| Crystal | System | Functional | Remark | Isotropic hyperfine parameter a for ²⁷Al [MHz] | ²⁷Al dipolar hyperfine coupling b (A_∥ = a_iso + 2b) [MHz] |
|---|---|---|---|---|---|
| corundum (Al2O3) | indium on the aluminum site, charge +1, spin 1/2, about C1 symmetry, nucleus: Al with 6 O at 1.85 to 1.97 Å, 3.33 Å from the atom with the most spin | PBEsol on HSE06 geometries | the isotropic part lacks core polarization | -7.06 | 0.66 |
| AlN | defect pair of a missing aluminum atom and oxygen on the nitrogen site, charge -1, spin 1/2, about C1 symmetry, nucleus: Al with 4 N at 1.87 to 1.89 Å, 1.88 Å from the atom with the most spin | DD-PBE0 on HSE06 geometries | the isotropic part lacks core polarization | -25.1 | 1.38 |